Calculated properties

SevenNet-0 (machine-learned potential) run on HfZr3Se4Te4, sheet (remark: doubtful: the cell and its end members may not have kept one structure) finished: mixing enthalpy ΔH_mix with respect to HfSeTe and ZrSeTe in the same 2D structure = -0.153 meV/atom